Simulation summary

Compound; Symmetry; Method; Remark; Result
silver silicide (Ag8Si); I4/mmm; r2SCAN meta-GGA; -; "shortest Ag–Ag distance 2.84 angstrom; Ag–Si nearest-neighbor distance 2.86 angstrom"
Ba3FeF9; Pnma; HSE06 hybrid DFT; -; calculated band gap 5.27 eV
ammonium azide ((NH4)(N3)); Pmna; HSE06 hybrid DFT; -; "calculated direct band gap 5.69 eV; calculated band gap with SOC 5.53 eV"
CaLa2Ag9 intermetallic; R-3m; r2SCAN meta-GGA; -; cell volume per atom 21.8 Å³/atom
C9H12ClN; P-1; r2SCAN+rVV10; -; electron effective mass m* 14.00 m₀
Fe3(SO4)2(OH)5·2H2O; P1; r2SCAN+U+rVV10; -; "mean Bader basin volume V_Bader of Fe 7.6 Å^3; mean Bader basin volume V_Bader of H 1.7 Å^3; mean Bader basin volume V_Bader of S 3.5 Å^3; mean Bader basin volume V_Bader of O 14.5 Å^3"
indium gallium bromide (In2GaBr3); Immm; r2SCAN+rVV10; -; "Ga–Br nearest-neighbor distance 3.09 angstrom; In–Br nearest-neighbor distance 3.22 angstrom"
AgIn2Ga2 intermetallic; P4/mbm; r2SCAN meta-GGA; -; "real permittivity ε′ at 633 nm -33; Im(ε) at 633 nm 21"
GaIBr; P1; r2SCAN+rVV10; -; electron effective mass m* 0.42 m₀
manganese niobium telluride (MnNbTe5); P2_1/m; r2SCAN+rVV10; -; "spontaneous magnetization 0.23 T; Fermi-level spin polarization 51 %"
CdAl2Se2S2; C2; r2SCAN meta-GGA; -; DOS-weighted average of E − E_VBM over occupied S 3p states -2.17 eV
indium selenide (In4Se); I4/m; r2SCAN+rVV10; elastically unstable; elastic tensor component C16 1.6 GPa
titanium manganese silicide (TiMnSi); P-62m; r2SCAN meta-GGA; -; "mean Bader charge on titanium atoms 1.32 e; mean Bader charge on manganese atoms 0.08 e; mean Bader charge on silicon atoms -1.40 e"
Zn6Ga5Al intermetallic; C2/m; r2SCAN meta-GGA; -; "Al 3p PDOS per atom integrated over occupied states 2.6; centre of gravity of the occupied Al 3p states with respect to the Fermi energy -4.29 eV"
lithium hafnium sulfide (Li4HfS4); C2/m; r2SCAN meta-GGA; -; E_coh (SOC) 4.29 eV per atom
cesium zirconium selenide (Cs2ZrSe3); Cmcm; r2SCAN+rVV10; -; "electron DOS mass mde 1.5 m₀; CB effective density of states at 300 K 4.6e+19 cm^-3; E_CB2 − E_CB1 0.82 eV; hole effective mass mh* 0.60 m₀; hole DOS effective mass 1.8 m₀; NV (300 K) 5.9e+19 cm^-3"